Relaxed structures from a DFT study of interstitial Li at the coherent twin boundary on (111) in Si (Fd-3m)

They can include metastable forms, forms that only their symmetry keeps from distorting, and reference structures, such as a clean host or a free molecule. Many lattices were held, and may come from another functional. Learned potentials proposed many of the starting structures, and made any amorphous part.

A periodic cell with the fault and a point defect at one site (1 Li and 288 Si atoms, charge +1), relaxed in r2SCAN:
289
Lattice="11.54 -6.6626 0 0 13.3252 0 0 0 37.7229" pbc="T T T"
Si 9.618 -3.332 -0.002
Si 0 0 -0.003
Si 3.847 0 -0.003
Si 1.924 3.332 -0.003
Si 5.77 3.331 -0.003
Si 1.924 9.995 -0.002
Si 5.77 -3.331 2.351
Si 9.617 -3.332 2.353
Si 0 0 2.352
Si 3.847 0 2.352
Si 7.693 0 2.351
Si 1.923 3.331 2.352
Si 5.77 3.331 2.352
Si 9.617 3.331 2.351
Si 0 6.662 2.351
Si 3.847 6.662 2.351
Si 7.694 6.663 2.351
Si 1.924 9.994 2.353
Si 7.693 -4.442 3.135
Si 1.924 -1.111 3.136
Si 5.77 -1.111 3.135
Si 9.617 -1.11 3.135
Si 0.001 2.221 3.136
Si 3.847 2.221 3.135
Si 7.694 2.221 3.135
Si 1.924 5.552 3.135
Si 5.771 5.552 3.135
Si 9.617 5.552 3.135
Si 0 8.883 3.135
Si 3.847 8.883 3.135
Si 7.693 -4.442 5.49
Si 1.923 -1.111 5.49
Si 5.77 -1.111 5.49
Si 9.617 -1.111 5.49
Si 0 2.22 5.49
Si 3.847 2.22 5.49
Si 7.694 2.22 5.49
Si 1.923 5.551 5.49
Si 5.77 5.552 5.49
Si 9.617 5.552 5.49
Si 0 8.883 5.49
Si 3.847 8.883 5.49
Si 9.617 -5.553 6.272
Si 3.847 -2.222 6.272
Si 7.693 -2.221 6.272
Si 1.924 1.11 6.273
Si 5.77 1.11 6.272
Si 9.617 1.11 6.272
Si 0 4.441 6.272
Si 3.847 4.441 6.272
Si 7.694 4.441 6.272
Si 1.924 7.772 6.272
Si 5.77 7.773 6.272
Si 0 11.104 6.272
Si 9.617 -5.553 8.625
Si 3.847 -2.222 8.625
Si 7.693 -2.222 8.625
Si 1.923 1.11 8.626
Si 5.77 1.11 8.625
Si 9.617 1.11 8.625
Si 0 4.441 8.625
Si 3.847 4.441 8.625
Si 7.693 4.441 8.625
Si 1.923 7.772 8.625
Si 5.77 7.772 8.625
Si 0 11.103 8.625
Si 5.77 -3.332 9.411
Si 9.617 -3.332 9.411
Si 0 -0.001 9.412
Si 3.847 -0.001 9.412
Si 7.694 -0.001 9.411
Si 1.924 3.331 9.412
Si 5.77 3.331 9.411
Si 9.617 3.331 9.411
Si 0 6.662 9.411
Si 3.847 6.662 9.412
Si 7.694 6.662 9.411
Si 1.924 9.993 9.412
Si 5.77 -3.332 11.785
Si 9.617 -3.332 11.785
Si 0 -0.001 11.785
Si 3.847 -0.001 11.785
Si 7.694 -0.001 11.785
Si 1.924 3.331 11.785
Si 5.77 3.33 11.785
Si 9.617 3.33 11.785
Si 0 6.662 11.785
Si 3.847 6.662 11.785
Si 7.694 6.662 11.785
Si 1.924 9.993 11.785
Si 9.617 -5.553 12.571
Si 3.847 -2.222 12.572
Si 7.693 -2.222 12.571
Si 1.923 1.109 12.571
Si 5.77 1.109 12.572
Si 9.617 1.109 12.571
Si 0 4.441 12.572
Si 3.847 4.441 12.572
Si 7.693 4.441 12.571
Si 1.923 7.772 12.572
Si 5.77 7.772 12.571
Si 0 11.103 12.572
Si 9.617 -5.553 14.924
Si 3.847 -2.221 14.925
Si 7.694 -2.221 14.924
Si 1.924 1.11 14.924
Si 5.771 1.11 14.925
Si 9.617 1.11 14.924
Si 0 4.441 14.925
Si 3.847 4.441 14.925
Si 7.694 4.441 14.924
Si 1.924 7.773 14.925
Si 5.77 7.773 14.924
Si 0 11.104 14.925
Si 7.693 -4.442 15.707
Si 1.924 -1.111 15.707
Si 5.77 -1.111 15.707
Si 9.617 -1.111 15.707
Si 0 2.22 15.706
Si 3.847 2.22 15.706
Si 7.694 2.22 15.707
Si 1.924 5.552 15.707
Si 5.77 5.552 15.707
Si 9.617 5.552 15.707
Si 0 8.883 15.707
Si 3.847 8.883 15.707
Si 7.694 -4.442 18.062
Si 1.924 -1.11 18.061
Si 5.771 -1.11 18.062
Si 9.617 -1.11 18.062
Si 0.001 2.221 18.061
Si 3.847 2.221 18.061
Si 7.694 2.221 18.062
Si 1.924 5.552 18.062
Si 5.771 5.552 18.062
Si 9.617 5.552 18.062
Si 0.001 8.883 18.062
Si 3.847 8.883 18.062
Si 5.77 -3.331 18.845
Si 9.617 -3.331 18.844
Si 0 0 18.844
Si 3.847 0 18.844
Si 7.693 0 18.845
Si 1.924 3.331 18.844
Si 5.77 3.331 18.844
Si 9.618 3.332 18.845
Si 0 6.662 18.845
Si 3.847 6.662 18.845
Si 7.694 6.663 18.845
Si 1.924 9.994 18.844
Si 5.77 -3.331 21.201
Si 9.618 -3.331 21.199
Si 0 0 21.2
Si 3.848 0 21.2
Si 7.694 0.001 21.201
Si 1.924 3.332 21.2
Si 5.77 3.331 21.199
Si 9.618 3.332 21.201
Si 0.001 6.663 21.201
Si 3.848 6.663 21.201
Si 7.694 6.664 21.201
Si 1.924 9.995 21.199
Si 9.618 -5.551 21.984
Si 3.846 -2.22 21.984
Si 7.695 -2.221 21.981
Si 1.924 1.111 21.981
Si 5.769 1.111 21.984
Si 9.617 1.111 21.984
Si 0.001 4.441 21.984
Si 3.847 4.441 21.984
Si 7.693 4.442 21.981
Si 1.924 7.774 21.981
Si 5.771 7.773 21.984
Si 0.002 11.105 21.984
Si 9.616 -5.55 24.34
Si 3.847 -2.222 24.34
Si 7.698 -2.223 24.335
Si 1.924 1.111 24.336
Si 5.772 1.112 24.34
Si 9.617 1.111 24.338
Si -0.001 4.442 24.34
Si 3.849 4.442 24.34
Si 7.69 4.44 24.335
Si 1.924 7.778 24.335
Si 5.771 7.774 24.338
Si 0.001 11.103 24.34
Si 7.693 -4.442 25.123
Si 1.924 -1.106 25.122
Si 5.773 -1.112 25.112
Si 9.617 -1.109 25.123
Si 0.004 2.22 25.122
Si 3.844 2.22 25.122
Si 7.695 2.221 25.123
Si 1.924 5.556 25.112
Si 5.771 5.554 25.123
Si 9.614 5.551 25.113
Si 0 8.883 25.123
Si 3.848 8.884 25.123
Si 7.697 -4.444 27.475
Si 11.535 -4.437 27.479
Si 5.81 -1.132 27.463
Si 9.622 -1.111 27.475
Si 3.854 2.225 27.479
Si 7.691 2.218 27.475
Si 9.579 5.531 27.463
Si 1.924 5.598 27.463
Si 5.767 5.552 27.475
Si -0.001 8.888 27.475
Si 3.849 8.888 27.475
Si 1.924 12.208 27.479
Si 9.613 -3.328 28.274
Si 3.896 -0.027 28.251
Si 7.705 0.002 28.274
Si 11.534 0.009 28.274
Si 5.775 3.334 28.274
Si 9.613 3.322 28.274
Si 1.924 3.388 28.251
Si 11.493 6.636 28.252
Si 3.854 6.672 28.274
Si 7.683 6.665 28.274
Si 1.924 9.99 28.274
Si 5.774 9.984 28.273
Li 1.926 1.112 29.453
Si 9.612 -3.328 30.645
Si 7.704 0.002 30.646
Si 11.533 0.009 30.646
Si 5.774 3.334 30.645
Si 9.613 3.322 30.646
Si 3.854 6.672 30.646
Si 7.683 6.665 30.646
Si 1.924 9.99 30.645
Si 5.774 9.985 30.646
Si 3.894 -0.026 30.667
Si 1.923 3.387 30.667
Si 11.493 6.637 30.667
Si 7.696 -4.444 31.444
Si 11.534 -4.437 31.44
Si 9.621 -1.11 31.444
Si 3.853 2.225 31.44
Si 7.691 2.219 31.444
Si 5.766 5.552 31.444
Si -0.001 8.888 31.444
Si 3.848 8.888 31.444
Si 1.924 12.209 31.44
Si 5.808 -1.131 31.456
Si 9.579 5.531 31.456
Si 1.924 5.597 31.456
Si 7.693 -4.442 33.797
Si 1.923 -1.106 33.797
Si 5.773 -1.112 33.806
Si 9.617 -1.109 33.796
Si 0.003 2.219 33.797
Si 3.844 2.219 33.797
Si 7.694 2.221 33.796
Si 1.924 5.556 33.807
Si 5.77 5.553 33.796
Si 9.614 5.551 33.806
Si -0.001 8.883 33.796
Si 3.848 8.883 33.796
Si 9.616 -5.551 34.579
Si 3.846 -2.222 34.579
Si 7.698 -2.223 34.584
Si 1.924 1.111 34.583
Si 5.771 1.112 34.579
Si 9.617 1.111 34.581
Si -0.001 4.442 34.579
Si 3.848 4.442 34.579
Si 7.69 4.44 34.584
Si 1.924 7.778 34.584
Si 5.77 7.773 34.581
Si 0.001 11.103 34.579
Si 9.618 -5.552 36.935
Si 3.846 -2.22 36.935
Si 7.694 -2.221 36.938
Si 1.924 1.11 36.938
Si 5.769 1.111 36.935
Si 9.617 1.11 36.936
Si 0 4.44 36.935
Si 3.847 4.441 36.935
Si 7.693 4.441 36.938
Si 1.924 7.774 36.938
Si 5.77 7.773 36.936
Si 0.001 11.105 36.935
Si 5.77 -3.331 37.719
Si 7.693 0 37.719
Si 9.618 3.331 37.719
Si 0 6.662 37.719
Si 3.847 6.662 37.719
Si 7.694 6.663 37.719

A periodic cell with the fault and a point defect at one site (1 Li and 288 Si atoms, charge +1), relaxed in r2SCAN:
289
Lattice="11.54 -6.6626 0 0 13.3252 0 0 0 37.7229" pbc="T T T"
Si 9.617 -3.334 2.329
Si 3.848 -0.018 2.321
Si 7.696 -0.004 2.329
Si 1.911 3.336 2.32
Si 5.784 3.336 2.32
Si 9.619 3.329 2.33
Si 0 6.661 2.329
Si 3.848 6.662 2.329
Si 7.695 6.661 2.33
Si 1.924 9.99 2.33
Si 5.771 9.99 2.33
Si -0.001 13.321 2.329
Si 11.539 -4.447 3.114
Si 5.775 -1.114 3.115
Si 9.619 -1.114 3.115
Si 3.848 2.218 3.052
Si 7.697 2.216 3.114
Si 9.617 5.549 3.115
Si 1.925 5.553 3.114
Si 5.77 5.553 3.114
Si 0.001 8.881 3.115
Si 3.848 8.882 3.115
Si 7.694 8.881 3.115
Si 1.921 12.211 3.114
Si 3.846 2.218 5.392
Si 11.532 -4.438 5.47
Si 5.768 -1.123 5.47
Si 9.615 -1.112 5.469
Si 7.701 2.224 5.47
Si 1.914 5.553 5.47
Si 5.78 5.553 5.47
Si 9.618 5.55 5.469
Si 0 8.881 5.47
Si 3.846 8.878 5.469
Si 7.693 8.881 5.47
Si 1.925 12.202 5.47
Si 3.847 4.456 6.25
Si 7.696 -2.224 6.259
Si 11.536 -2.221 6.259
Si 1.909 1.1 6.25
Si 5.784 1.1 6.25
Si 9.619 1.106 6.259
Si 7.697 4.441 6.259
Si 11.537 4.438 6.259
Si 1.924 7.773 6.259
Si 5.77 7.773 6.259
Si 9.614 7.769 6.259
Si 3.847 11.097 6.259
Li 3.841 2.218 7.829
Si 7.697 -2.237 8.611
Si 11.532 -2.22 8.61
Si 1.854 1.068 8.643
Si 5.835 1.069 8.643
Si 9.63 1.11 8.611
Si 7.699 4.443 8.61
Si 11.534 4.425 8.611
Si 3.845 4.516 8.643
Si 1.913 7.782 8.611
Si 5.778 7.781 8.611
Si 9.601 7.773 8.611
Si 3.845 11.094 8.61
Si 5.771 -3.329 9.413
Si 9.619 -3.338 9.414
Si 3.845 -0.018 9.42
Si 7.744 -0.032 9.431
Si 1.909 3.336 9.419
Si 5.782 3.336 9.419
Si 9.612 3.324 9.414
Si 11.486 6.63 9.432
Si 0.005 6.659 9.414
Si 3.845 6.72 9.431
Si 7.686 6.659 9.414
Si 1.92 9.996 9.414
Si 9.616 -3.335 11.787
Si 3.845 -0.003 11.793
Si 7.698 -0.006 11.801
Si 1.922 3.328 11.793
Si 5.768 3.328 11.793
Si 9.615 3.327 11.787
Si 0 6.66 11.787
Si 3.845 6.666 11.801
Si 7.69 6.66 11.787
Si 11.533 6.656 11.802
Si 1.921 9.992 11.787
Si 5.769 9.992 11.787
Si 7.692 -2.229 12.58
Si 11.537 -2.223 12.575
Si 1.92 1.106 12.576
Si 5.77 1.106 12.576
Si 9.62 1.109 12.58
Si 3.845 4.44 12.576
Si 7.693 4.44 12.575
Si 11.537 4.434 12.58
Si 1.918 7.773 12.58
Si 5.771 7.773 12.58
Si 9.61 7.772 12.58
Si 3.845 11.099 12.575
Si 7.693 -2.225 14.932
Si 1.921 1.106 14.93
Si 5.769 1.107 14.93
Si 9.617 1.107 14.932
Si -0.001 4.438 14.929
Si 3.845 4.439 14.93
Si 7.691 4.438 14.929
Si 11.538 4.437 14.932
Si 1.921 7.771 14.932
Si 5.769 7.771 14.932
Si 9.614 7.77 14.932
Si 3.845 11.102 14.929
Si 11.538 -4.445 15.712
Si 5.769 -1.115 15.712
Si 9.616 -1.115 15.713
Si 3.845 2.217 15.711
Si 7.693 2.217 15.712
Si 11.539 2.217 15.716
Si 1.922 5.549 15.712
Si 5.769 5.549 15.712
Si 9.614 5.548 15.713
Si 3.845 8.881 15.713
Si 7.692 8.88 15.716
Si 1.922 12.21 15.712
Si 5.769 -1.114 18.067
Si 9.616 -1.114 18.068
Si -0.001 2.217 18.067
Si 3.846 2.217 18.067
Si 7.692 2.217 18.067
Si 1.923 5.549 18.067
Si 5.769 5.549 18.067
Si 9.615 5.548 18.068
Si -0.001 8.88 18.07
Si 3.846 8.881 18.068
Si 7.693 8.88 18.07
Si 1.922 12.212 18.068
Si 3.846 6.659 18.85
Si 9.616 -3.335 18.851
Si 3.846 -0.003 18.85
Si 7.693 -0.004 18.85
Si 1.922 3.328 18.85
Si 5.769 3.328 18.85
Si 9.615 3.328 18.851
Si -0.001 6.659 18.851
Si 7.692 6.659 18.851
Si 11.539 6.659 18.85
Si 1.923 9.991 18.851
Si 5.769 9.991 18.851
Si 9.617 -3.335 21.206
Si 3.846 -0.004 21.205
Si 7.693 -0.004 21.205
Si 1.923 3.327 21.205
Si 5.769 3.328 21.205
Si 9.616 3.328 21.206
Si 0 6.659 21.206
Si 3.846 6.659 21.205
Si 7.693 6.659 21.206
Si 1.923 9.991 21.206
Si 5.769 9.991 21.206
Si -0.001 13.322 21.205
Si 7.693 -2.225 21.988
Si 1.923 1.107 21.988
Si 5.77 1.107 21.988
Si 9.616 1.106 21.988
Si 0 4.438 21.989
Si 3.846 4.438 21.988
Si 7.693 4.438 21.989
Si 1.923 7.769 21.988
Si 5.769 7.769 21.988
Si 9.616 7.769 21.988
Si -0.001 11.101 21.988
Si 3.846 11.101 21.989
Si 7.693 -2.225 24.343
Si 1.923 1.107 24.343
Si 5.77 1.107 24.343
Si 9.616 1.106 24.343
Si 0 4.438 24.343
Si 3.846 4.438 24.343
Si 7.693 4.438 24.343
Si 1.923 7.769 24.343
Si 5.77 7.769 24.343
Si 9.617 7.769 24.343
Si 0 11.1 24.343
Si 3.847 11.101 24.343
Si 5.77 -1.114 25.125
Si 9.617 -1.115 25.125
Si 0 2.217 25.125
Si 3.847 2.217 25.125
Si 7.693 2.217 25.125
Si 1.923 5.548 25.125
Si 5.77 5.548 25.125
Si 9.617 5.548 25.125
Si 0 8.879 25.125
Si 3.847 8.879 25.125
Si 7.693 8.879 25.125
Si 1.923 12.211 25.125
Si 5.77 -1.114 27.478
Si 9.617 -1.114 27.478
Si 0 2.217 27.478
Si 3.847 2.217 27.478
Si 7.694 2.217 27.478
Si 1.924 5.548 27.478
Si 5.77 5.548 27.478
Si 9.617 5.548 27.478
Si 0 8.88 27.478
Si 3.847 8.88 27.478
Si 7.694 8.88 27.478
Si 1.924 12.211 27.478
Si 9.617 -3.335 28.264
Si 3.847 -0.004 28.264
Si 7.694 -0.004 28.264
Si 1.924 3.327 28.264
Si 5.77 3.327 28.264
Si 9.617 3.327 28.264
Si 0 6.659 28.264
Si 3.847 6.658 28.264
Si 7.694 6.659 28.264
Si 1.924 9.99 28.264
Si 5.77 9.99 28.264
Si 0 13.321 28.264
Si 9.618 -3.336 30.637
Si 3.848 -0.005 30.638
Si 7.694 -0.004 30.637
Si 1.924 3.327 30.638
Si 5.771 3.327 30.637
Si 9.618 3.327 30.637
Si 0.001 6.658 30.637
Si 3.848 6.658 30.637
Si 7.695 6.658 30.637
Si 1.924 9.989 30.637
Si 5.771 9.989 30.637
Si 0.001 13.321 30.637
Si 5.771 -1.115 31.423
Si 9.618 -1.115 31.423
Si 0.001 2.216 31.423
Si 3.848 2.217 31.423
Si 7.695 2.216 31.423
Si 1.925 5.548 31.423
Si 5.771 5.548 31.423
Si 9.618 5.548 31.423
Si 0.001 8.879 31.423
Si 3.848 8.879 31.423
Si 7.695 8.879 31.423
Si 1.925 12.21 31.423
Si 5.772 -1.115 33.776
Si 9.617 -1.114 33.775
Si 0.001 2.217 33.776
Si 3.848 2.217 33.776
Si 7.695 2.217 33.776
Si 1.925 5.549 33.776
Si 5.772 5.548 33.776
Si 9.619 5.549 33.775
Si 0.002 8.879 33.776
Si 3.848 8.879 33.775
Si 7.695 8.879 33.776
Si 1.925 12.21 33.776
Si 7.695 -2.225 34.559
Si 1.925 1.106 34.557
Si 5.772 1.106 34.557
Si 9.618 1.107 34.558
Si 0.001 4.438 34.556
Si 3.848 4.438 34.557
Si 7.696 4.438 34.557
Si 1.925 7.769 34.559
Si 5.772 7.769 34.559
Si 9.618 7.769 34.559
Si 0.002 11.1 34.559
Si 3.848 11.099 34.556
Si 7.695 -2.224 36.913
Si 1.923 1.106 36.912
Si 5.773 1.106 36.912
Si 9.619 1.107 36.913
Si -0.001 4.44 36.911
Si 3.848 4.44 36.912
Si 7.698 4.44 36.911
Si 1.925 7.77 36.913
Si 5.772 7.77 36.914
Si 9.618 7.77 36.913
Si 0.002 11.101 36.914
Si 3.848 11.098 36.911
Si 9.618 -3.335 37.697
Si 3.848 -0.006 37.69
Si 7.696 -0.004 37.697
Si 1.923 3.329 37.689
Si 5.774 3.329 37.689
Si 9.618 3.328 37.697
Si 0.002 6.66 37.697
Si 3.848 6.66 37.697
Si 7.695 6.66 37.697
Si 1.925 9.991 37.697
Si 5.772 9.991 37.697
Si 0.001 13.322 37.697

A periodic cell with the fault and a point defect at one site (1 Li and 288 Si atoms, charge +1), relaxed in r2SCAN:
289
Lattice="11.54 -6.6626 0 0 13.3252 0 0 0 37.7229" pbc="T T T"
Si 5.764 -3.328 2.32
Si 9.613 -3.326 2.327
Si 3.853 0 2.327
Si 7.693 0 2.329
Si 1.926 3.336 2.327
Si 5.776 3.334 2.32
Si 9.613 3.326 2.327
Si 0 6.656 2.32
Si 3.846 6.662 2.329
Si 7.687 6.662 2.327
Si 1.926 9.988 2.326
Si 0 0 2.356
Si 7.687 -4.438 3.097
Si 1.936 -1.118 3.119
Si 5.772 -1.112 3.116
Si 9.616 -1.108 3.116
Si 0 2.235 3.119
Si 3.853 2.224 3.097
Si 7.691 2.219 3.116
Si 9.604 5.545 3.119
Si 1.923 5.555 3.116
Si 5.768 5.551 3.116
Si 0 8.876 3.097
Si 3.849 8.882 3.116
Si 7.637 -4.41 5.445
Si 3.902 2.253 5.446
Si 0 8.818 5.445
Si 2.015 -1.164 5.477
Si 5.78 -1.105 5.47
Si 9.606 -1.104 5.471
Si 7.693 2.209 5.47
Si 0 2.326 5.478
Si 9.525 5.499 5.478
Si 1.933 5.558 5.47
Si 5.759 5.557 5.471
Si 3.847 8.871 5.47
Li 0.001 0 5.857
Si 9.527 -5.501 6.269
Si 3.904 -2.254 6.299
Si 7.693 -2.209 6.274
Si 5.78 1.105 6.274
Si 9.607 1.104 6.273
Si 2.013 1.162 6.269
Si 7.636 4.408 6.299
Si 0 4.508 6.299
Si 3.847 4.453 6.273
Si 1.933 7.767 6.274
Si 5.76 7.767 6.274
Si 0 11 6.269
Si 9.604 -5.545 8.625
Si 3.853 -2.225 8.644
Si 7.691 -2.22 8.626
Si 1.935 1.117 8.625
Si 5.772 1.111 8.626
Si 9.616 1.108 8.626
Si 0 4.449 8.644
Si 3.848 4.443 8.626
Si 7.686 4.438 8.644
Si 1.923 7.77 8.626
Si 5.767 7.774 8.626
Si 0 11.09 8.625
Si 5.776 -3.335 9.424
Si 9.614 -3.325 9.418
Si 0 0 9.389
Si 3.853 -0.001 9.418
Si 7.693 0 9.416
Si 1.926 3.337 9.418
Si 5.764 3.328 9.424
Si 9.612 3.326 9.418
Si 0 6.67 9.424
Si 3.847 6.663 9.416
Si 7.687 6.662 9.418
Si 1.927 9.988 9.418
Si 5.772 -3.332 11.796
Si 9.616 -3.33 11.792
Si 0 0 11.773
Si 3.848 0 11.791
Si 7.693 0 11.79
Si 1.924 3.333 11.791
Si 5.767 3.33 11.795
Si 9.616 3.331 11.792
Si 0 6.666 11.795
Si 3.847 6.663 11.79
Si 7.692 6.663 11.792
Si 1.924 9.993 11.792
Si 9.618 -5.553 12.571
Si 3.847 -2.221 12.577
Si 7.693 -2.22 12.579
Si 1.921 1.11 12.571
Si 5.77 1.109 12.579
Si 9.615 1.111 12.579
Si 0 4.443 12.577
Si 3.846 4.443 12.579
Si 7.692 4.441 12.577
Si 1.924 7.773 12.579
Si 5.769 7.772 12.579
Si 0 11.106 12.571
Si 9.619 -5.553 14.926
Si 3.847 -2.22 14.93
Si 7.694 -2.22 14.932
Si 1.921 1.11 14.926
Si 5.77 1.11 14.931
Si 9.616 1.111 14.931
Si 0 4.443 14.93
Si 3.846 4.443 14.931
Si 7.693 4.442 14.93
Si 1.924 7.774 14.931
Si 5.77 7.773 14.932
Si 0 11.107 14.926
Si 7.695 -4.442 15.71
Si 1.923 -1.11 15.711
Si 5.77 -1.11 15.713
Si 9.617 -1.11 15.713
Si 0 2.221 15.711
Si 3.845 2.221 15.71
Si 7.693 2.222 15.713
Si 1.923 5.553 15.713
Si 5.77 5.552 15.713
Si 9.617 5.553 15.711
Si 0 8.886 15.71
Si 3.847 8.884 15.713
Si 7.695 -4.441 18.066
Si 1.923 -1.109 18.066
Si 5.77 -1.11 18.068
Si 9.617 -1.109 18.068
Si 0 2.222 18.066
Si 3.846 2.221 18.065
Si 7.693 2.222 18.068
Si 1.923 5.553 18.068
Si 5.77 5.553 18.068
Si 9.617 5.553 18.067
Si 0 8.886 18.066
Si 3.847 8.885 18.068
Si 5.771 -3.331 18.85
Si 9.617 -3.331 18.85
Si 0 0.001 18.85
Si 3.847 0.001 18.85
Si 1.923 3.332 18.85
Si 5.769 3.332 18.85
Si 9.617 3.332 18.85
Si 0 6.665 18.85
Si 7.694 6.663 18.85
Si 1.923 9.995 18.85
Si 7.693 0.001 18.85
Si 3.847 6.664 18.85
Si 5.771 -3.331 21.205
Si 9.617 -3.33 21.205
Si 0 0.001 21.205
Si 3.847 0.001 21.205
Si 7.694 0.001 21.205
Si 1.924 3.332 21.205
Si 5.77 3.332 21.205
Si 9.617 3.333 21.205
Si 0 6.664 21.205
Si 3.847 6.664 21.205
Si 7.694 6.664 21.205
Si 1.924 9.995 21.205
Si 9.617 -5.551 21.988
Si 3.847 -2.22 21.987
Si 7.694 -2.22 21.988
Si 1.924 1.111 21.988
Si 5.77 1.111 21.988
Si 9.617 1.112 21.988
Si 0 4.443 21.987
Si 3.847 4.443 21.988
Si 7.693 4.443 21.987
Si 1.924 7.774 21.988
Si 5.77 7.774 21.988
Si 0 11.105 21.988
Si 9.617 -5.551 24.342
Si 3.847 -2.22 24.342
Si 7.694 -2.22 24.343
Si 1.924 1.111 24.342
Si 5.77 1.111 24.343
Si 9.617 1.111 24.343
Si 0 4.443 24.342
Si 3.847 4.443 24.343
Si 7.694 4.443 24.342
Si 1.924 7.774 24.343
Si 5.77 7.774 24.343
Si 0 11.105 24.343
Si 7.694 -4.441 25.125
Si 1.924 -1.11 25.124
Si 5.77 -1.11 25.125
Si 9.617 -1.11 25.125
Si 0 2.222 25.124
Si 3.847 2.222 25.125
Si 7.693 2.222 25.125
Si 1.923 5.553 25.125
Si 5.77 5.553 25.125
Si 9.617 5.553 25.124
Si 0 8.884 25.125
Si 3.847 8.884 25.125
Si 7.694 -4.441 27.478
Si 1.924 -1.11 27.477
Si 5.77 -1.11 27.478
Si 9.617 -1.11 27.478
Si 0 2.222 27.477
Si 3.847 2.222 27.478
Si 7.694 2.222 27.478
Si 1.924 5.553 27.478
Si 5.771 5.553 27.478
Si 9.617 5.553 27.477
Si 0 8.884 27.478
Si 3.847 8.884 27.478
Si 5.771 -3.331 28.264
Si 9.617 -3.331 28.264
Si 0 0.001 28.262
Si 3.847 0.001 28.264
Si 7.694 0.001 28.263
Si 1.923 3.332 28.264
Si 5.77 3.332 28.264
Si 9.617 3.332 28.264
Si 0 6.664 28.264
Si 3.847 6.663 28.263
Si 7.694 6.663 28.264
Si 1.924 9.995 28.264
Si 5.771 -3.331 30.638
Si 9.617 -3.331 30.637
Si 0 0.001 30.636
Si 3.847 0 30.637
Si 7.694 0.001 30.637
Si 1.923 3.332 30.637
Si 5.769 3.331 30.638
Si 9.617 3.332 30.637
Si 0 6.664 30.638
Si 3.847 6.663 30.637
Si 7.694 6.663 30.637
Si 1.924 9.995 30.637
Si 7.695 -4.442 31.425
Si 1.923 -1.109 31.423
Si 5.771 -1.11 31.422
Si 9.617 -1.11 31.423
Si 0.001 2.221 31.423
Si 3.846 2.221 31.425
Si 7.694 2.221 31.422
Si 1.924 5.553 31.423
Si 5.77 5.553 31.423
Si 9.618 5.553 31.423
Si 0 8.885 31.425
Si 3.847 8.884 31.423
Si 7.695 -4.442 33.778
Si 1.922 -1.11 33.776
Si 5.77 -1.111 33.775
Si 9.617 -1.11 33.775
Si 0 2.22 33.776
Si 3.845 2.22 33.778
Si 7.693 2.221 33.775
Si 1.923 5.553 33.775
Si 5.77 5.552 33.775
Si 9.618 5.553 33.776
Si 0 8.885 33.778
Si 3.847 8.883 33.775
Si 9.619 -5.553 34.562
Si 3.846 -2.22 34.555
Si 7.694 -2.221 34.557
Si 1.921 1.109 34.562
Si 5.77 1.11 34.557
Si 9.616 1.111 34.558
Si 0 4.441 34.555
Si 3.846 4.442 34.558
Si 7.694 4.442 34.555
Si 1.924 7.773 34.558
Si 5.77 7.773 34.558
Si 0 11.107 34.562
Si 9.618 -5.553 36.919
Si 3.845 -2.22 36.909
Si 7.693 -2.221 36.912
Si 1.922 1.109 36.919
Si 5.771 1.11 36.912
Si 9.616 1.109 36.912
Si 0 4.44 36.909
Si 3.847 4.442 36.912
Si 7.694 4.442 36.909
Si 1.924 7.772 36.912
Si 5.769 7.773 36.912
Si 0 11.106 36.919
Si 5.768 -3.33 37.691
Si 9.617 -3.33 37.695
Si 0 0 37.714
Si 3.847 -0.001 37.695
Si 7.693 0 37.697
Si 1.923 3.332 37.695
Si 5.772 3.332 37.691
Si 9.616 3.331 37.695
Si 0 6.66 37.691
Si 3.847 6.662 37.697
Si 7.693 6.662 37.695
Si 1.924 9.993 37.695
